First-principles data

crystal, symmetry, functional, calculated minimum direct energy gap [eV]
CsTaO3, Cmmm, MGGAC, 2.898